Calculated properties

With SevenNet-0 (machine-learned potential), we obtain for zinc blende AlP [F$\bar{4}$3m, #216] a volume of 20.8 Å³ per atom.
Calculations on tetragonal TaO$_{2}$F [P4/mmm, #123] with PBE yield a volume of 15.5 Å³ per atom.